Calculated properties

Crystal & Symmetry & Case & Theory & Remark & Result \\
\hline
wurtzite aluminum nitride & P6$_{3}$mc, no. 186 & complex formed by a N interstitial and Ge at the Al position (N$_\text{i}$–Ge$_\text{Al}$), charge +1, spin 1/2, about Cs symmetry, nucleus: Al with 4 N at 1.86 to 1.88 Å, 1.88 Å from the atom with the most spin & DFT-HSE06 & the isotropic part lacks core polarization & smallest-magnitude principal component of A(²⁷Al) -16.4 MHz; intermediate-magnitude principal value of the ²⁷Al hyperfine tensor -17.1 MHz; largest-magnitude principal component of A(²⁷Al) -18.0 MHz \\
AB-type Cu-on-Cu(111) thermal ALD (A = Cu(acac)2, B = N$_{2}$H$_{4}$) & - & doses: 10 Pa for 2 s then 100 Pa for 10 s, with 5 s purges, acac: acetylacetonate & a mean-field microkinetic model on rev-vdW-DF2 (worse than guessing on published processes) & this model missed its lab check; the precursor already loosens a ligand as it lands; the model has no sink for the precursor's carbon, so any that stays limits growth; no growth of Cu, with solid C favoured; that may be false, as this functional puts deposition too far uphill; a gap in growth may be false, as a full layer can jam in the model & net growth per cycle of copper at a deposition temperature of 200 °C 0.00 atoms/nm² \\
reaction Ru(CH3)(Cp)* → Ru(Cp)* + CH3* on Ru(0001) & - & - & harmonic transition-state theory on optB88-vdW//rev-vdW-DF2 & the same calculation in rev-vdW-DF2 missed its lab check on barriers; the barrier may be far too high, as the top wasn't joined to the reactant; no saddle, as the path falls straight to the products & log10 of the reverse rate coefficient in s⁻¹ per surface site at 300 °C, for unit coverages of the reacting species 4.3 \\
Hf at the Σ17 (530)[001] symmetric tilt grain boundary in bcc Mo & - & substituting for Mo 1.9 Å from the boundary plane, one solute atom per 0.87 nm² & DFT-r2SCAN & this method missed its lab check & dopant or impurity segregation energy, bulk Mo substitutional site as zero (negative if trapped) -0.29 eV \\
amorphous In-Ga oxide (In:Ga = 1:2) & - & Ga atom (bonded to 5 O at 1.83 to 1.99 Å), defect-free, quenched sample 6 & HSE06 on r2SCAN geometries & such values missed their lab check; a learned potential made the glass; the sign means little, as η is near 1 & ⁷¹Ga QCC (C_Q) 14.9 MHz \\
α-aluminum oxide & - & complex formed by C at the O position and C at the Al position (C$_\text{O}$–C$_\text{Al}$), most favourable atomic arrangement for each defect charge & DFT-HSE06 & not checked against measurements & shift of the defect formation energy on -1.5% hydrostatic volume change, q = -1, Fermi level pinned at the valence band maximum 76 meV; shift of the defect formation energy on +1.5% hydrostatic volume change, q = -1, Fermi level pinned at the valence band maximum -84 meV; ΔE$_{form}$ (-2% biaxial strain, (001) plane, q = -1, E$_{F}$ at VBM) -164 meV; ΔE$_{form}$ (+2% biaxial strain, (001) plane, q = -1, E$_{F}$ at VBM) -107 meV; formation enthalpy change of the defect in charge state -1 with uniaxial loading along [100] to -1% strain, preferred orientation, Fermi energy at the valence-band edge -33 meV; formation enthalpy change of the defect in charge state -1 with uniaxial loading along [100] to +1% strain, preferred orientation, Fermi energy at the valence-band edge -30 meV \\
cubic ordered Ga$_{0.25}$Al$_{0.75}$P & P$\bar{4}$3m, no. 215 & Mo interstitial defect (Mo$_\text{i}$), atomically ordered alloy & DD-RSH-CAM & - & shortest Mo–Al bond length, q = +3 2.64 Å; shortest Mo–Al bond length, q = +2 2.56 Å; shortest Mo–Al bond length, q = +1 2.55 Å; shortest Mo–Ga bond length, q = 0 2.51 Å \\
bilayer of GaSe-type Ga2SSe (Se-Ga-Ga-S from the bottom) on HfS2 midway between AbC AbbA and AbC BccB stacking & - & stacking listed bottom to top, anions in uppercase, layers strained to a common in-plane lattice constant & HSE06-D3(BJ) on r2SCAN+rVV10 geometries & not checked against measurements & potential step (top vacuum minus bottom vacuum) -196.0 mV \\
c-indium(III) oxide & - & complex formed by Mg at the In position and Hf at the In position (Mg$_\text{In}$–Hf$_\text{In}$), charge 0, on the In site with 6 O at 2.13 to 2.23 Å and the In site with 6 O at 2.18 Å, atom: Hf with 6 O at 2.04 to 2.18 Å, part of the defect & PBEsol ΔSCF on r2SCAN geometries & such values missed their lab check, which had only other elements; the frozen core may make Hf's shifts 10 to 20% too large & Hf 4f binding energy minus that of hafnium substituting for indium in charge state +1 -0.42 eV \\
HCl on Si-terminated TaSi$_{2}$(10$\bar{1}$2) with 9.2 Cl atoms per nm² preadsorbed & - & slab cell with a surface area of 1.53 nm² & optB88-vdW//rev-vdW-DF2 & the same calculation in rev-vdW-DF2 missed its lab check on clean surfaces; the surface itself rearranges; the layer has a lower arrangement that the search missed; may include a further rebuilding of the surface; the layer is metastable & surface binding energy of the adsorbate, E$_{b}$ (negative if bound) -0.26 eV; E$_{ads}$ − E$_{ads}$(clean surface), positive if weaker 0.01 eV \\
an extra Ti atom in hydrogenated amorphous silicon carbonitride (SiCN:H) with 39% H & - & Fermi level at mid-gap & DD-PBE0 on r2SCAN geometries & not checked against measurements; the glass is a bond-switching model; no lower charge was tried & energetically favored charge state 1 e \\
cubic BN (boron nitride) & F$\bar{4}$3m, no. 216 & complex formed by S at the N position and S at the N position (S$_\text{N}$–S$_\text{N}$), most favourable atomic arrangement for each defect charge & DFT-r2SCAN & the pair may not be bound; not checked against measurements & transition level ε(2+/0) measured from the VBM 4.57 eV; shift per unit pressure of the (+2/0) defect level measured from the valence band edge, E$_{T}$ − E$_{V}$ 8 meV/GPa; d[E$_{C}$ − ε(+2/0)]/dP -5 meV/GPa \\
the reaction N2H4* → 2 NH2* on Ir(111) precovered with 7.8 Cl per nm² & - & 1.03 nm² cell & harmonic transition-state theory on rev-vdW-DF2 & this method missed its lab check on clean surfaces' barriers; the search may have missed a lower arrangement of the layer; any barrier to entering the layer is left out; the saddle is mainly another motion than the bond's breaking & log10 γ (reaction probability per gas-phase collision with the surface, no blocking by the layer, 300 °C) 0.0 \\
isolated system of one neutral lutetium atom and one neutral rhenium atom & - & lowest-lying state found, measured from the free-atom dissociation limit & scalar-relativistic r2SCAN & not checked against measurements & pair interaction energy at an interatomic distance of 0.4 Å 10125.2 eV; pair interaction energy at an interatomic distance of 0.45 Å 7055.7 eV; pair interaction energy at an interatomic distance of 0.5 Å 4963.5 eV; pair interaction energy at an interatomic distance of 0.6 Å 2521.3 eV; pair interaction energy at an interatomic distance of 0.7 Å 1347.7 eV; pair interaction energy at an interatomic distance of 0.8 Å 756.7 eV \\
amorphous In-Zn mixed oxide with a molar In-to-Zn ratio of 1:1 & - & 10 O atoms (those within 4 Å of the defect) at an O vacancy (charge +2; the missing O was bonded to 1 In and 2 Zn; nearest metals Zn at 2.1 Å, Zn at 2.1 Å, In at 2.5 Å, In at 3.4 Å and Zn at 3.5 Å) & DFT-r2SCAN & not checked against measurements; a learned potential made the glass; without the cell's charged background, about 0.2 eV higher per unit of positive charge & average O 1s XPS binding-energy shift (initial-state approximation, referenced to the same atoms without the defect) 0.22 eV \\
diamond-cubic germanium & - & As interstitial defect (As$_\text{i}$), charge state -1 & HSE06 (partly with r2SCAN force constants) + T-matrix & not checked against measurements; from a small supercell, whose images affect the defect strongly & minimum resonant phonon-scattering frequency, sharp or broad, from the phase shifts δ(ω) 1.4 THz \\